{"compound": "layered hexagonal (held flat) AlN with Ca on 25% of the cation sites and Ge on 25% of the cation sites", "system": "stress-free, one quasi-random Al24Ca12Ge12N48 cell", "method": "r2SCAN", "remark": "not checked against measurements", "lattice parameter a [Å]": 3.476, "c-axis lattice parameter [Å]": 4.442}
{"compound": "perovskite BaTiO3 with 1 Ga for Ti and 1 interstitial H in 8 formula units", "system": "lowest arrangement found, stress-free, space group P1, pseudocubic axes a ≤ b ≤ c", "method": "PBEsol", "remark": "not checked against measurements", "lattice parameter a [Å]": 3.953, "b-axis length [Å]": 4.011, "c-axis lattice constant [Å]": 4.031, "V/Z [Å3]": 63.92, "average M–X–M angle between connected octahedra [degrees]": 173.5, "largest departure of a unit-cell angle from 90° [degrees]": 0.5}
{"compound": "V,N-codoped polar orthorhombic ZrO₂ (Pca2₁) with V on 3.12% of cation sites and N on 1.56% of anion sites", "system": "zero pressure, one Zr₃₁VO₆₃N SQS", "method": "r2SCAN+rVV10", "remark": "not checked against measurements", "lattice parameter a [Å]": 5.279, "b-axis lattice constant [Å]": 5.052, "c-axis lattice parameter [Å]": 5.078}
{"compound": "layered hexagonal (held flat) AlN with Y on 8.33% of the cation sites", "system": "clamped to the wurtzite phase's (0001) plane at -3% biaxial strain, one quasi-random Al44Y4N48 cell", "method": "LDA", "remark": "not checked against measurements", "lattice parameter a [Å]": 3.055, "c-axis lattice parameter [Å]": 5.498}
{"compound": "aluminum-doped zinc blende Zn₀.₆₇Mg₀.₃₃O, 12.5% of cation sites, with vacancy compensation on 6.25% of cation sites", "system": "zero pressure, one Zn₂₃Mg₁₆Al₆O₄₈ SQS", "method": "PBEsol", "remark": "not checked against measurements", "lattice parameter a [Å]": 4.526}
{"compound": "superlattice of alternating (001) layers of rock-salt MgO and ZnO", "system": "2/2 cation-layer repeat, stress σ = 0, SG P4/nmm, axes apc ≤ bpc", "method": "r2SCAN+rVV10", "remark": "not checked against measurements", "lattice parameter a [Å]": 4.226, "b-axis length [Å]": 4.226, "c-axis lattice constant [Å]": 4.224, "V/Z [Å3]": 18.86}
{"compound": "rutile TiO2 with 1 Mg for Ti and 1 O vacancy in 8 formula units", "system": "lowest arrangement found, (110) film clamped to the lattice of SnO2, space group P1, the ideal rutile cell's axes a ≤ b", "method": "LDA", "remark": "not checked against measurements; for one orientation of the dopants; the film keeps a shear from its dopants' order", "lattice parameter a [Å]": 4.543, "b-axis length [Å]": 4.565, "c-axis lattice constant [Å]": 3.192}
{"compound": "zinc blende ZnS with Ca on 4.17% of the cation sites", "system": "stress-free, one quasi-random Zn46Ca2S48 cell", "method": "r2SCAN", "remark": "not checked against measurements", "lattice parameter a [Å]": 5.426}
{"compound": "zinc blende AlN with Be on 16.7% of the cation sites and Zr on 16.7% of the cation sites", "system": "stress-free, one quasi-random Al32Be8Zr8N48 cell", "method": "LDA", "remark": "not checked against measurements", "lattice parameter a [Å]": 4.380}
{"compound": "tin-doped zinc blende ZnO, 4.17% of cation sites, with vacancy compensation on 4.17% of cation sites", "system": "zero pressure, one Zn₄₄Sn₂O₄₈ SQS", "method": "r2SCAN+rVV10", "remark": "not checked against measurements", "lattice parameter a [Å]": 4.552}
{"compound": "rock salt GaN with Sr on 4.17% of the cation sites and Ti on 4.17% of the cation sites", "system": "stress-free, one quasi-random Ga44Sr2Ti2N48 cell", "method": "r2SCAN", "remark": "not checked against measurements", "lattice parameter a [Å]": 4.277}
{"compound": "layered hexagonal AlN alloyed with Be and Si (25% and 25% of the cation sublattice, respectively), flat layers imposed", "system": "zero pressure, one Al₂₄Be₁₂Si₁₂N₄₈ SQS", "method": "LDA", "remark": "not checked against measurements", "lattice parameter a [Å]": 3.137, "c-axis lattice parameter [Å]": 4.144}
{"compound": "h-BN-like ZnO with 12.5% Ga and 6.25% compensating vacancies on the cation sublattice, constrained to be planar", "system": "zero pressure, one Zn₃₉Ga₆O₄₈ SQS", "method": "r2SCAN", "lattice parameter a [Å]": 3.404, "c-axis lattice parameter [Å]": 4.455}
{"compound": "layered hexagonal AlN alloyed with Ca and Hf (16.7% and 16.7% of the cation sublattice, respectively), flat layers imposed", "system": "in-plane lattice fixed to that of wurtzite (0001) at -2% biaxial strain, one Al₃₂Ca₈Hf₈N₄₈ special quasirandom structure", "method": "r2SCAN+rVV10", "remark": "not checked against measurements", "lattice parameter a [Å]": 3.232, "c-axis lattice parameter [Å]": 4.817}
{"compound": "layered hexagonal GaN alloyed with Li and Nb (4.17% and 4.17% of the cation sublattice, respectively), flat layers imposed", "system": "zero pressure, one Ga₄₄Li₂Nb₂N₄₈ SQS", "method": "r2SCAN+rVV10", "remark": "not checked against measurements", "lattice parameter a [Å]": 3.311, "c-axis lattice parameter [Å]": 4.706}
{"compound": "zinc blende AlN with In on 12.5% of the cation sites and Y on 12.5% of the cation sites", "system": "stress-free, one quasi-random Al36In6Y6N48 cell", "method": "LDA", "remark": "not checked against measurements", "lattice parameter a [Å]": 4.517}
{"compound": "layered hexagonal AlN alloyed with Ca and Zr (8.33% and 8.33% of the cation sublattice, respectively), flat layers imposed", "system": "in-plane lattice fixed to that of wurtzite (0001) at 0% biaxial strain, one Al₄₀Ca₄Zr₄N₄₈ special quasirandom structure", "method": "LDA", "remark": "not checked against measurements", "lattice parameter a [Å]": 3.189, "c-axis lattice parameter [Å]": 4.489}
{"compound": "layered hexagonal GaN alloyed with Li and Ta (8.33% and 8.33% of the cation sublattice, respectively), flat layers imposed", "system": "zero pressure, one Ga₄₀Li₄Ta₄N₄₈ SQS", "method": "PBEsol", "remark": "not checked against measurements", "lattice parameter a [Å]": 3.339, "c-axis lattice parameter [Å]": 4.665}
{"compound": "zinc blende Al0.75Sc0.25N with Mg on 8.33% of the cation sites and Zr on 8.33% of the cation sites", "system": "stress-free, one quasi-random Al28Sc12Zr4Mg4N48 cell", "method": "r2SCAN", "remark": "not checked against measurements", "lattice parameter a [Å]": 4.576}
{"compound": "zb-GaN:Mg,Ge with Mg on 4.17% and Ge on 4.17% of cation sites", "system": "zero pressure, one Ga₄₄Mg₂Ge₂N₄₈ SQS", "method": "r2SCAN+rVV10", "remark": "not checked against measurements", "lattice parameter a [Å]": 4.495}
{"compound": "polar orthorhombic (Pca21) Hf0.5Zr0.5O2 with Se on 1.56% of the anion sites", "system": "stress-free, one quasi-random Hf16Zr16O63Se cell", "method": "HSE06", "remark": "not checked against measurements", "lattice parameter a [Å]": 5.270, "b-axis lattice constant [Å]": 5.077, "c-axis lattice parameter [Å]": 5.098}
{"compound": "co-substituted layered hexagonal Al₀.₇₅Sc₀.₂₅N (no buckling allowed) with Si at a cation fraction of 2.08% and C at an anion fraction of 2.08%", "system": "zero pressure, one Al₃₅Sc₁₂SiCN₄₇ SQS", "method": "LDA", "remark": "not checked against measurements", "lattice parameter a [Å]": 3.370, "c-axis lattice parameter [Å]": 4.214}
{"compound": "La/Al co-substituted Sr₅Ti₄O₁₃ (Ruddlesden-Popper phase, 2 La replacing Sr and 2 Al replacing Ti in 2 f.u.)", "system": "most stable ordering found, fully relaxed to zero stress, space group P1̄, a ≤ b in the undistorted Ruddlesden-Popper cell", "method": "LDA", "remark": "not checked against measurements", "lattice parameter a [Å]": 3.825, "b-axis length [Å]": 3.825, "c-axis lattice constant [Å]": 35.282, "V/Z [Å3]": 258.12, "average M–X–M angle between connected octahedra [degrees]": 172.8, "largest departure of a unit-cell angle from 90° [degrees]": 0.1}
{"compound": "polar orthorhombic (Pca21) ZrO2 with Ge on 6.25% of the cation sites and Ce on 6.25% of the cation sites", "system": "stress-free, one quasi-random Zr28Ge2Ce2O64 cell", "method": "LDA", "remark": "not checked against measurements", "lattice parameter a [Å]": 5.235, "b-axis lattice constant [Å]": 5.034, "c-axis lattice parameter [Å]": 5.046}